Relaxed structures from a DFT study of Ni on Al's site in Al4Sb3As (P-43m)

They can include metastable forms and reference structures, such as a clean host or a free molecule. Learned potentials proposed many of the starting structures, and made any amorphous part.

A periodic cell (Al23As6NiSb18, net moment 3 μB), relaxed in DD-RSH-CAM with forces of up to 0.13 eV/Å left:
48
Lattice="-6.0351 -6.0351 6.0351 -6.0351 6.0351 6.0351 -6.0351 0 -12.0703" pbc="T T T"
Sb -9.053 -0.013 -9.043
Al -10.621 -1.464 -7.451
Al -7.49 1.492 -7.503
Sb -9.03 -3.047 -5.995
As -12.07 -0.001 -6.023
As -6.058 0.042 -6.037
Sb -9.075 3.031 -6.043
Ni -10.632 -4.685 -4.606
Al -13.493 -1.473 -4.564
Al -7.486 -1.435 -4.607
Al -10.615 1.453 -4.584
Al -4.576 1.455 -4.596
Sb -12.023 -3.05 -3.027
Sb -6.037 -3.002 -3.027
Sb -15.074 -0.015 -3.008
Sb -9.052 -0.002 -3.022
Sb -3.019 0.01 -3.022
Sb -12.077 3.028 -3.039
Al -10.634 -1.456 -1.466
Al -4.583 -1.445 -1.456
Al -7.485 1.448 -1.458
Al -13.517 1.47 -1.452
Al -10.682 4.608 -1.443
Sb -9.05 -3.003 0
As -12.055 0.019 -0.02
As -6.03 0.004 -0.007
Sb -9.06 3.033 -0.016
Al -13.501 -1.444 1.399
Al -1.465 -1.447 1.419
Al -4.573 1.443 1.446
Al -7.485 4.593 1.447
Al -7.477 -1.442 1.452
Al -10.626 1.453 1.453
Sb -12.069 -3.008 3.01
Sb -6.04 -3.012 3.028
Sb -9.051 0.007 3.016
Sb -6.039 3.005 2.998
Sb -14.995 -0.046 3.096
Al -7.485 -4.594 4.588
Al -10.619 -1.44 4.594
Al -13.477 1.478 4.626
Al -7.482 1.453 4.592
Al -4.622 4.589 4.574
Sb -9.048 -3.009 6.03
Sb -9.07 3.008 6.036
As -6.07 6.007 6.009
As -12.052 0.009 6.063
Al -10.606 1.452 7.516

A periodic cell (Al23As6NiSb18, net moment 1 μB), relaxed in DD-RSH-CAM with forces of up to 0.10 eV/Å left:
48
Lattice="-6.0351 -6.0351 6.0351 -6.0351 6.0351 6.0351 -6.0351 0 -12.0703" pbc="T T T"
Sb -9.047 -0.009 -9.03
Al -7.482 1.491 -7.494
Al -10.601 -1.48 -7.428
Sb -9.016 -3.071 -5.957
As -12.069 -0.009 -6.021
As -6.047 0.034 -6.036
Sb -9.075 3.031 -6.043
Ni -10.699 -4.695 -4.662
Al -7.476 -1.433 -4.597
Al -10.618 1.453 -4.585
Al -4.583 1.468 -4.597
Al -13.477 -1.484 -4.548
Sb -11.994 -3.064 -3.009
Sb -6.028 -3 -3.024
Sb -15.069 -0.01 -3.005
Sb -9.054 -0.001 -3.019
Sb -3.044 -0.002 -3.037
Sb -12.079 3.031 -3.036
Al -10.628 -1.45 -1.452
Al -7.488 1.458 -1.463
Al -10.668 4.632 -1.467
Al -4.587 -1.446 -1.446
Al -13.512 1.467 -1.444
Sb -9.045 -2.998 0.004
As -12.054 0.02 -0.008
As -6.042 0.008 -0.008
Sb -9.054 3.053 -0.024
Al -1.481 -1.456 1.426
Al -13.517 -1.428 1.407
Al -4.576 1.432 1.448
Al -10.621 1.467 1.446
Al -7.482 4.596 1.45
Al -7.47 -1.448 1.458
Sb -12.075 -2.991 3.013
Sb -6.026 -3.015 3.042
Sb -9.05 0.011 3.007
Sb -6.043 2.995 2.991
Sb -15.006 0.041 3.069
Al -7.512 -4.594 4.565
Al -10.605 -1.445 4.594
Al -7.479 1.444 4.591
Al -13.46 1.484 4.641
Al -4.614 4.575 4.556
Sb -9.041 -3.014 6.048
Sb -9.07 2.998 6.031
As -6.119 5.966 5.953
As -12.04 -0.001 6.062
Al -10.604 1.448 7.515

A periodic cell (Al23As6NiSb18, charge -1, net moment 2 μB), relaxed in DD-RSH-CAM with forces of up to 0.15 eV/Å left:
48
Lattice="-6.0351 -6.0351 6.0351 -6.0351 6.0351 6.0351 -6.0351 0 -12.0703" pbc="T T T"
Sb -9.043 0.012 -9.055
Al -10.569 -1.456 -7.455
Al -7.46 1.501 -7.51
As -6.029 0.02 -6.057
Sb -9.06 -3.021 -5.971
As -12.062 -0.006 -6.029
Sb -9.049 3.025 -6.029
Ni -10.681 -4.673 -4.658
Al -7.48 -1.434 -4.615
Al -10.615 1.457 -4.583
Al -4.585 1.457 -4.609
Al -13.486 -1.458 -4.536
Sb -11.998 -3.025 -3.031
Sb -6.049 -3.007 -3.016
Sb -15.077 0.009 -3
Sb -9.047 -0.001 -3.016
Sb -3.03 0.003 -3.042
Sb -12.064 3.023 -3.018
Al -4.579 -1.458 -1.458
Al -7.483 1.455 -1.453
Al -10.59 4.614 -1.473
Al -10.643 -1.437 -1.446
Al -13.532 1.499 -1.419
Sb -9.043 -3.002 -0.007
As -12.078 0.017 0.016
As -6.03 -0.006 -0.01
Sb -9.065 3.012 0
Al -4.571 1.44 1.432
Al -7.486 4.572 1.448
Al -7.474 -1.453 1.456
Al -13.54 -1.42 1.484
Al -10.626 1.452 1.464
Sb -12.062 -3.016 3.01
Sb -6.022 -3.005 3.037
Sb -9.05 -0.004 3.027
Sb -15.088 0.057 3.019
Sb -6.025 2.993 3.001
Al -7.497 -4.599 4.567
Al -10.616 -1.458 4.599
Al -13.517 1.435 4.591
Al -7.475 1.445 4.596
Al -4.598 4.572 4.574
Sb -9.029 -3.009 6.046
Sb -9.071 2.995 6.045
As -6.105 5.971 5.966
As -12.067 -0.005 6.05
Al -10.626 1.437 7.509
Al -7.497 4.571 7.472

A periodic cell (Al23As6NiSb18, charge -2, net moment 1 μB), relaxed in DD-RSH-CAM:
48
Lattice="-6.0351 -6.0351 6.0351 -6.0351 6.0351 6.0351 -6.0351 0 -12.0703" pbc="T T T"
Sb -9.03 0.018 -9.057
Al -7.452 1.53 -7.515
Al -10.539 -1.459 -7.445
As -6.026 0.029 -6.058
As -12.059 -0.008 -6.024
Sb -9.052 3.031 -6.022
Sb -9.09 -3.051 -5.939
Ni -10.734 -4.595 -4.671
Al -7.494 -1.438 -4.645
Al -10.618 1.467 -4.578
Al -4.582 1.463 -4.612
Al -13.477 -1.459 -4.504
Sb -11.976 -3.042 -3.042
Sb -6.066 -3.001 -3.011
Sb -15.082 0.018 -2.989
Sb -9.051 -0.006 -3.015
Sb -3.023 0.011 -3.037
Sb -12.067 3.033 -3.015
Al -4.578 -1.462 -1.46
Al -7.487 1.452 -1.455
Al -10.575 4.636 -1.491
Al -10.676 -1.433 -1.447
Al -13.545 1.529 -1.404
Sb -9.043 -2.994 -0.016
As -12.088 0.03 0.028
As -6.027 -0.004 -0.006
Sb -9.069 3.016 -0.004
Al -4.562 1.445 1.436
Al -7.474 -1.456 1.46
Al -13.566 -1.397 1.508
Al -10.637 1.464 1.47
Al -7.485 4.566 1.451
Sb -12.067 -3.012 3.01
Sb -9.054 0.001 3.028
Sb -15.149 0.104 2.966
Sb -6.017 2.998 3.009
Sb -6.023 -3.003 3.052
Al -7.464 -4.632 4.601
Al -10.613 -1.463 4.606
Al -13.547 1.404 4.568
Al -7.471 1.444 4.602
Al -4.612 4.597 4.602
Sb -9.013 -3.008 6.049
As -6.044 6.012 6.02
As -12.069 -0.003 6.05
Sb -9.065 3.001 6.052
Al -10.628 1.442 7.515
Al -7.468 4.6 7.451

A periodic cell (Al23As6NiSb18, charge +3), relaxed in DD-RSH-CAM:
48
Lattice="-6.0351 -6.0351 6.0351 -6.0351 6.0351 6.0351 -6.0351 0 -12.0703" pbc="T T T"
Sb -9.035 -0.061 -9.006
Al -7.472 1.431 -7.487
Al -10.653 -1.498 -7.396
Sb -9.069 3.014 -6.058
As -12.055 0.005 -6.015
As -6.038 0.014 -6.027
Sb -9.009 -3.115 -5.907
Ni -10.659 -4.805 -4.73
Al -13.443 -1.486 -4.607
Al -7.452 -1.42 -4.567
Al -10.601 1.453 -4.569
Al -4.619 1.494 -4.603
Sb -11.941 -3.178 -3.113
Sb -3.063 0.007 -3.066
Sb -15.045 -0.056 -2.991
Sb -9.023 0.005 -3.005
Sb -12.071 3.023 -3.019
Al -10.581 -1.482 -1.494
Al -10.661 4.681 -1.491
Al -4.566 -1.412 -1.43
Al -13.48 1.406 -1.442
Al -7.453 1.461 -1.446
As -0.13 -0.045 -0.081
Sb -9.023 -3.026 0.016
As -12.018 -0.039 -0.047
As -6.029 -0.006 -0.006
Sb -9.024 3.063 -0.049
Al -13.526 -1.386 1.393
Al -10.606 1.457 1.379
Al -7.468 4.639 1.44
Al -7.448 -1.428 1.453
Al -4.585 1.397 1.467
Sb -6.013 -3.054 3.019
Sb -12.09 -2.976 3.017
Sb -9.035 0.01 2.991
Sb -15.036 0.134 3.016
Sb -12.008 3.003 3.01
Sb -6.054 2.982 2.984
Al -7.521 -4.583 4.545
Al -10.611 -1.406 4.583
Al -7.473 1.441 4.586
Al -13.431 1.49 4.644
Al -4.63 4.6 4.578
Sb -9.069 -3.055 6.033
Sb -9.074 2.962 6.019
As -12.037 0 6.051
Al -10.585 1.414 7.503
Al -7.523 4.564 7.462

A periodic cell (Al23As6NiSb18, charge +3), relaxed in DD-RSH-CAM:
48
Lattice="-6.0351 -6.0351 6.0351 -6.0351 6.0351 6.0351 -6.0351 0 -12.0703" pbc="T T T"
Sb -9.055 -0.047 -9.019
Al -7.474 1.436 -7.501
Al -10.66 -1.469 -7.428
Sb -9.048 3.022 -6.06
As -12.056 0.012 -6.019
As -6.037 0.03 -6.03
Sb -9.028 -3.063 -5.95
Ni -10.695 -4.798 -4.724
Al -13.463 -1.467 -4.62
Al -7.443 -1.417 -4.575
Al -10.595 1.458 -4.576
Al -4.607 1.492 -4.599
Sb -11.964 -3.083 -3.063
Sb -3.06 -0.005 -3.057
Sb -15.045 -0.049 -3
Sb -9.019 0.005 -3.016
Sb -12.066 3.024 -3.015
Al -10.565 -1.449 -1.461
Al -10.662 4.658 -1.458
Al -4.573 -1.425 -1.435
Al -13.489 1.425 -1.444
Al -7.455 1.452 -1.441
Sb -9.012 -3.044 0.008
As -12.022 -0.006 -0.035
As -6.022 -0.012 -0.006
Sb -9.037 3.042 -0.045
Al -1.492 -1.468 1.435
Al -13.497 -1.398 1.389
Al -10.591 1.454 1.404
Al -7.477 4.623 1.437
Al -7.445 -1.43 1.451
Al -4.589 1.41 1.455
Sb -6.011 -3.065 3.02
Sb -12.086 -2.986 3.025
Sb -9.029 -0.003 2.999
Sb -15.033 0.075 3.041
Sb -12.023 2.99 3.006
Sb -6.058 2.971 2.979
Al -4.621 4.575 4.547
Al -7.523 -4.585 4.553
Al -10.606 -1.411 4.587
Al -7.474 1.442 4.587
Al -13.418 1.461 4.651
As -6.164 5.94 5.921
Sb -9.068 -3.049 6.035
Sb -9.068 2.969 6.019
As -12.027 -0.019 6.068
Al -10.582 1.415 7.498

A periodic cell (Al23As6NiSb18, charge -3), relaxed in DD-RSH-CAM with forces of up to 0.10 eV/Å left:
48
Lattice="-6.0351 -6.0351 6.0351 -6.0351 6.0351 6.0351 -6.0351 0 -12.0703" pbc="T T T"
Sb -9.002 0.019 -9.049
Al -7.409 1.565 -7.54
Al -10.511 -1.461 -7.431
As -6.027 0.028 -6.059
As -12.048 -0.004 -6.019
Sb -9.034 3.04 -6.027
As -11.964 -5.944 -5.949
Sb -9.188 -3.111 -5.871
Al -7.523 -1.466 -4.68
Ni -10.661 -4.628 -4.618
Al -10.608 1.482 -4.572
Al -4.575 1.455 -4.607
Al -13.443 4.645 -4.635
Al -13.449 -1.47 -4.482
Sb -11.895 -3.108 -3.134
Sb -6.078 -3.002 -3.008
Sb -15.063 0.017 -2.976
Sb -9.052 -0.02 -3.013
Sb -3.002 0.017 -3.016
Sb -12.067 3.041 -3
Al -10.716 -1.455 -1.47
Al -4.575 -1.465 -1.461
Al -7.488 1.442 -1.454
Al -10.553 4.651 -1.496
Al -16.689 -1.395 -1.388
Al -13.574 1.565 -1.368
Sb -9.048 -2.995 -0.026
As -12.103 0.031 0.028
As -6.019 0.001 0.005
Sb -9.062 3.012 0.007
Al -7.476 -1.463 1.458
Al -13.583 -1.378 1.534
Al -10.648 1.462 1.471
Al -4.542 1.45 1.452
Al -7.474 4.564 1.462
Sb -15.209 0.15 2.918
Sb -12.066 -3.014 3.017
Sb -9.05 0.006 3.031
Sb -6.002 3.011 3.029
Sb -6.014 -2.993 3.055
Al -7.411 -4.64 4.641
Al -10.606 -1.468 4.613
Al -13.568 1.373 4.552
Al -7.462 1.448 4.609
Sb -8.998 -3.005 6.052
As -12.057 0 6.058
Sb -9.042 3.02 6.059
Al -10.607 1.447 7.526

A periodic cell (Al23As6NiSb18, charge -3), relaxed in DD-RSH-CAM with forces of up to 0.17 eV/Å left:
48
Lattice="-6.0351 -6.0351 6.0351 -6.0351 6.0351 6.0351 -6.0351 0 -12.0703" pbc="T T T"
Sb -9.017 0.021 -9.045
Al -7.444 1.547 -7.502
Al -10.531 -1.466 -7.443
As -12.047 -0.018 -6.018
As -6.02 0.035 -6.049
Sb -9.044 3.035 -6.014
Sb -9.078 -3.051 -5.934
Ni -10.725 -4.601 -4.664
Al -7.481 -1.443 -4.636
Al -10.612 1.476 -4.576
Al -4.58 1.47 -4.607
Al -13.472 -1.467 -4.503
Sb -11.966 -3.041 -3.033
Sb -6.061 -2.991 -2.993
Sb -15.064 0.021 -2.982
Sb -9.049 -0.012 -3.012
Sb -3.02 0.015 -3.036
Sb -12.051 3.034 -3.012
Al -10.564 4.632 -1.474
Al -10.669 -1.436 -1.432
Al -4.565 -1.445 -1.445
Al -7.486 1.446 -1.447
Al -13.531 1.547 -1.401
Sb -9.032 -2.992 -0.014
As -12.082 0.037 0.035
As -6.023 -0.006 0
Sb -9.057 3.021 0.009
Al -4.549 1.435 1.441
Al -13.553 -1.4 1.519
Al -7.467 -1.443 1.466
Al -10.636 1.473 1.474
Al -7.472 4.59 1.456
Sb -12.063 -3.011 3.021
Sb -9.042 0.011 3.033
Sb -15.143 0.105 2.976
Sb -6.01 3.001 3.009
Sb -6.018 -2.993 3.059
Al -7.458 -4.633 4.603
Al -10.607 -1.444 4.608
Al -13.537 1.395 4.575
Al -7.453 1.44 4.615
Al -4.605 4.6 4.6
Sb -9.009 -3 6.049
As -6.031 6.023 6.027
As -12.048 0.002 6.057
Sb -9.054 3.003 6.06
Al -10.615 1.44 7.529
Al -7.461 4.603 7.454

A periodic cell (Al23As6NiSb18, charge +2, net moment 1 μB), relaxed in DD-RSH-CAM with forces of up to 0.11 eV/Å left:
48
Lattice="-6.0351 -6.0351 6.0351 -6.0351 6.0351 6.0351 -6.0351 0 -12.0703" pbc="T T T"
Sb -9.038 -0.038 -9.025
Al -7.458 1.435 -7.493
Al -10.655 -1.464 -7.436
Sb -9.041 3.026 -6.06
Sb -9.027 -3.048 -5.963
As -12.057 0.019 -6.022
As -6.026 0.02 -6.032
Ni -10.722 -4.76 -4.74
Al -13.47 -1.463 -4.616
Al -7.446 -1.422 -4.577
Al -10.594 1.462 -4.58
Al -4.595 1.485 -4.601
Sb -3.058 -0.008 -3.059
Sb -11.977 -3.055 -3.037
Sb -15.046 -0.04 -2.993
Sb -9.022 0.009 -3.018
Sb -12.072 3.023 -3.018
Al -10.566 -1.445 -1.452
Al -7.456 1.461 -1.453
Al -10.653 4.642 -1.469
Al -4.58 -1.439 -1.441
Al -13.486 1.423 -1.428
Sb -9.01 -3.03 0.009
As -12.015 0 -0.016
As -6.027 -0.01 -0.01
Sb -9.038 3.051 -0.046
Al -13.496 -1.406 1.392
Al -10.582 1.461 1.426
Al -7.477 4.602 1.44
Al -7.442 -1.444 1.457
Al -4.58 1.415 1.451
Sb -6.013 -3.06 3.03
Sb -12.075 -2.978 3.015
Sb -9.033 -0.009 3.006
Sb -15.056 0.076 3.009
Sb -12.038 2.999 3.008
Sb -6.045 2.974 2.982
Al -7.525 -4.605 4.546
Al -10.597 -1.438 4.598
Al -7.481 1.445 4.587
Al -13.449 1.453 4.627
Al -4.613 4.561 4.552
As -6.151 5.932 5.927
Sb -9.04 -3.05 6.042
Sb -9.083 2.968 6.032
As -12.043 -0.021 6.052
Al -10.598 1.408 7.501
Al -7.523 4.551 7.468

A periodic cell (Al23As6NiSb18, charge +1), relaxed in DD-RSH-CAM with forces of up to 0.11 eV/Å left:
48
Lattice="-6.0351 -6.0351 6.0351 -6.0351 6.0351 6.0351 -6.0351 0 -12.0703" pbc="T T T"
Sb -9.05 -0.057 -9.012
Al -7.466 1.428 -7.497
Al -10.642 -1.516 -7.387
Sb -9.059 3.022 -6.065
As -12.063 -0.003 -6.011
As -6.015 0.034 -6.043
Sb -8.963 -3.071 -5.92
Ni -10.672 -4.714 -4.798
Al -13.471 -1.505 -4.599
Al -7.41 -1.411 -4.574
Al -10.596 1.444 -4.583
Al -4.582 1.497 -4.6
Sb -11.957 -3.127 -3.082
Sb -3.049 0.014 -3.051
Sb -15.056 -0.049 -2.974
Sb -9.023 0.001 -3.025
Sb -12.061 3.021 -3.023
Al -10.566 -1.504 -1.492
Al -7.464 1.461 -1.453
Al -10.644 4.664 -1.508
Al -4.564 -1.436 -1.443
Al -13.458 1.403 -1.433
Sb -9.045 3.067 -0.06
Sb -8.999 -3.006 0.015
As -0.125 -0.06 -0.025
As -12.003 -0.037 -0.039
As -6.024 0.001 0
Al -13.52 -1.411 1.389
Al -10.584 1.451 1.408
Al -7.494 4.61 1.436
Al -7.441 -1.45 1.474
Al -4.581 1.422 1.479
Sb -12.086 -2.973 3.008
Sb -9.037 -0.001 3.001
Sb -15.076 0.134 2.966
Sb -12.011 3.02 3.002
Sb -6.062 3.006 2.994
Sb -6.024 -3.057 3.052
Al -7.534 -4.616 4.57
Al -10.613 -1.435 4.585
Al -7.484 1.434 4.585
Al -13.466 1.495 4.591
Al -4.638 4.573 4.59
Sb -9.065 -3.027 6.037
As -12.068 0.002 6.035
Sb -9.083 2.965 6.035
Al -10.606 1.409 7.506
Al -7.536 4.523 7.479

A periodic cell (Al23As6NiSb18, charge +1), relaxed in HSE06:
48
Lattice="-6.0351 -6.0351 6.0351 -6.0351 6.0351 6.0351 -6.0351 0 -12.0703" pbc="T T T"
Sb -9.04 -0.05 -9.015
Al -7.456 1.431 -7.499
Al -10.661 -1.49 -7.416
Sb -9.043 3.036 -6.06
As -12.067 0.023 -6.025
As -6.045 0.019 -6.017
Sb -9.075 -3.078 -5.878
Ni -10.733 -4.712 -4.72
Al -13.457 -1.493 -4.615
Al -10.605 1.465 -4.572
Al -4.604 1.491 -4.578
Al -7.466 -1.433 -4.542
Sb -11.908 -3.082 -3.06
Sb -15.051 -0.055 -2.998
Sb -9.029 0.033 -3.001
Sb -3.056 0.001 -3.041
Sb -12.094 3.035 -3.007
Al -10.671 4.653 -1.482
Al -10.564 -1.443 -1.439
Al -4.582 -1.438 -1.439
Al -13.524 1.423 -1.416
Al -7.467 1.481 -1.441
Sb -9.024 -3.008 0.03
As -12.037 0.01 -0.011
As -6.034 0.005 0.004
Sb -9.053 3.08 -0.049
Al -13.539 -1.389 1.402
Al -10.592 1.48 1.432
Al -7.493 4.607 1.44
Al -7.452 -1.446 1.477
Al -4.584 1.425 1.471
Sb -6.022 -3.056 3.043
Sb -12.103 -2.952 3.02
Sb -9.042 0.01 3.01
Sb -15.139 0.177 2.957
Sb -12.041 3.019 3.023
Sb -6.057 3.006 2.985
Al -7.513 -4.625 4.569
Al -10.602 -1.44 4.593
Al -13.487 1.481 4.612
Al -7.489 1.457 4.578
Al -4.62 4.557 4.564
Sb -9.044 -3.041 6.042
As -12.059 0.001 6.04
Sb -9.076 2.993 6.026
As -6.09 5.98 5.99
Al -10.593 1.421 7.497
Al -7.514 4.555 7.46

A periodic cell (Al23As6NiSb18, net moment 1 μB), relaxed in HSE06:
48
Lattice="-6.0351 -6.0351 6.0351 -6.0351 6.0351 6.0351 -6.0351 0 -12.0703" pbc="T T T"
Sb -9.052 -0.04 -9.005
Al -7.486 1.485 -7.498
Al -10.605 -1.521 -7.392
As -12.062 -0.015 -6.008
As -6.068 0.024 -6.032
Sb -9.074 3.045 -6.046
Sb -9.043 -3.149 -5.884
Ni -10.712 -4.7 -4.679
Al -7.483 -1.456 -4.576
Al -10.611 1.457 -4.576
Al -4.607 1.477 -4.595
Al -13.457 -1.517 -4.547
Sb -11.938 -3.131 -3.043
Sb -15.056 -0.034 -3.006
Sb -9.042 0.005 -3.011
Sb -3.052 0.005 -3.041
Sb -12.084 3.044 -3.032
Al -10.607 -1.473 -1.466
Al -7.483 1.474 -1.461
Al -10.67 4.676 -1.501
Al -4.576 -1.443 -1.44
Al -13.512 1.456 -1.44
Sb -9.061 3.084 -0.055
Sb -9.036 -2.999 0.02
As -12.037 0.009 -0.027
As -6.039 0.011 -0.004
Al -13.539 -1.386 1.403
Al -1.473 -1.445 1.421
Al -10.606 1.477 1.426
Al -7.491 4.598 1.445
Al -7.456 -1.448 1.473
Al -4.578 1.421 1.468
Sb -12.097 -2.961 3.006
Sb -6.017 -3.034 3.048
Sb -9.043 0.016 3.007
Sb -15.083 0.166 2.975
Sb -12.042 3.034 3.018
Sb -6.048 3.003 2.995
Al -7.513 -4.607 4.568
Al -10.6 -1.446 4.592
Al -7.473 1.44 4.596
Al -13.472 1.493 4.623
Al -4.627 4.589 4.57
As -12.054 0.001 6.046
Sb -9.062 2.998 6.035
As -6.094 6.008 5.986
Sb -9.042 -3.028 6.052
Al -10.597 1.432 7.507

A periodic cell (Al23As6NiSb18, charge +1), relaxed in DD-RSH-CAM:
48
Lattice="-6.0351 -6.0351 6.0351 -6.0351 6.0351 6.0351 -6.0351 0 -12.0703" pbc="T T T"
Sb -9.044 -0.039 -9.03
Al -7.459 1.434 -7.498
Al -10.652 -1.473 -7.437
Sb -9.036 3.026 -6.056
Sb -8.997 -3.014 -5.973
As -12.061 0.018 -6.026
As -6.016 0.032 -6.039
Ni -10.731 -4.721 -4.763
Al -13.471 -1.475 -4.613
Al -7.429 -1.415 -4.573
Al -10.595 1.458 -4.583
Al -4.579 1.481 -4.595
Sb -11.982 -3.025 -3.012
Sb -15.055 -0.045 -2.998
Sb -9.025 0.012 -3.024
Sb -3.051 -0.009 -3.05
Sb -12.067 3.021 -3.012
Al -4.582 -1.456 -1.452
Al -7.46 1.456 -1.454
Al -10.645 4.633 -1.472
Al -10.562 -1.442 -1.44
Al -13.489 1.418 -1.431
Sb -9.012 -3.027 0.002
As -12.019 0.008 -0.005
As -6.021 -0.011 -0.009
Sb -9.043 3.048 -0.047
Al -13.5 -1.417 1.401
Al -4.579 1.423 1.45
Al -10.575 1.459 1.441
Al -7.487 4.588 1.437
Al -7.448 -1.458 1.455
Sb -12.076 -2.984 3.011
Sb -6.023 -3.048 3.037
Sb -9.026 -0.014 3.014
Sb -15.064 0.08 3.004
Sb -12.046 3.002 3.003
Sb -6.044 2.988 2.981
Al -7.524 -4.619 4.552
Al -10.602 -1.45 4.591
Al -13.46 1.449 4.612
Al -7.483 1.45 4.584
Al -4.609 4.539 4.553
As -6.149 5.918 5.937
Sb -9.038 -3.036 6.037
Sb -9.083 2.979 6.034
As -12.047 -0.02 6.052
Al -10.604 1.416 7.502
Al -7.522 4.531 7.475

A periodic cell (Al23As6NiSb18, net moment 1 μB), relaxed in DD-RSH-CAM with forces of up to 0.11 eV/Å left:
48
Lattice="-6.0351 -6.0351 6.0351 -6.0351 6.0351 6.0351 -6.0351 0 -12.0703" pbc="T T T"
Sb -9.055 -0.013 -9.015
Al -7.498 1.505 -7.486
Al -10.612 -1.485 -7.412
Sb -9.005 -3.073 -5.952
As -12.067 -0.007 -6.002
As -6.061 0.043 -6.038
Sb -9.08 3.047 -6.03
Ni -10.733 -4.694 -4.672
Al -7.467 -1.436 -4.583
Al -10.617 1.462 -4.573
Al -4.599 1.48 -4.601
Al -13.485 -1.483 -4.536
Sb -12.004 -3.055 -3.002
Sb -6.013 -2.996 -3.012
Sb -15.069 -0.005 -2.996
Sb -9.047 0.004 -3.017
Sb -3.05 0.017 -3.045
Sb -12.076 3.048 -3.029
Al -10.61 -1.457 -1.451
Al -7.485 1.47 -1.462
Al -10.664 4.664 -1.476
Al -4.575 -1.436 -1.443
Al -13.496 1.465 -1.44
Sb -9.032 -2.997 0.017
As -12.031 0.021 -0.012
As -6.038 0.012 -0.009
Sb -9.057 3.073 -0.039
Al -1.488 -1.454 1.435
Al -13.513 -1.403 1.41
Al -10.605 1.481 1.443
Al -7.462 -1.435 1.468
Al -4.581 1.428 1.454
Al -7.488 4.6 1.453
Sb -12.077 -2.975 3.012
Sb -6.029 -3.015 3.046
Sb -9.045 0.018 3.019
Sb -15.026 0.08 3.028
Sb -6.043 2.995 2.995
Al -7.523 -4.59 4.562
Al -10.608 -1.437 4.602
Al -7.475 1.448 4.607
Al -13.467 1.485 4.63
Al -4.62 4.579 4.559
As -6.134 5.966 5.949
Sb -9.077 2.997 6.047
Sb -9.044 -3.015 6.053
As -12.055 0.006 6.06
Al -10.611 1.443 7.52
